Simulation summary

crystal, symmetry, system, method, remark, substitution energy [eV]
Bi1 Nb5, #12, "point defect Sn_Bi, 1 in 4", r2SCAN+SOC, doubtful: it includes the strain energy of another functional's geometry, -1.02
Au3 Se4 V1, #215, "point defect S_Se, 1 in 16", AM05, doubtful: it includes the strain energy of another functional's geometry, -0.35
Hf1 Mo1 N1, #129, "point defect O_N, 1 in 8", hybrid DFT (HSE06), -, -1.63
wurtzite BeO, -, "point defect Sb_Be, 1 in 24", mBEEF, -, 12.14